Calculations on the transition state of the gas-phase protolysis Ni(dmap)2 + N2H4 → Ni(NH2NH)(dmap) + Hdmap (singlet path; Hdmap: 1-dimethylamino-2-propanol, dmap: 1-dimethylamino-2-propoxide) with ωB97X-D3(BJ) (remark: spin-contaminated) yield a bond-breaking Ni···O distance of 1.96 angstrom, a bond order (Mayer) of the Ni–O bond undergoing cleavage of 0.53, a bond-breaking H···N distance of 1.40 angstrom, a bond order (Mayer) of the H–N bond undergoing cleavage of 0.34, a forming Ni–N bond length of 1.94 angstrom and a Mayer bond order between the bond-forming Ni and N atoms of 0.68.
Calculations on the gas-phase protolysis Ni(acac)2 + HCOOH → Ni(HCOO)(acac) + Hacac (Hacac: acetylacetone (enol), acac: acetylacetonate) with ωB97X-D3(BJ) (remark: a ground state's spin is unsure) yield a r(Ni–O) of the reacting bond in the first reactant of 1.93 angstrom, a Ni–O Mayer bond order in the first reactant (reacting bond) of 1.03 and a Ni partial charge in the first reactant (Hirshfeld scheme) of 0.42 e.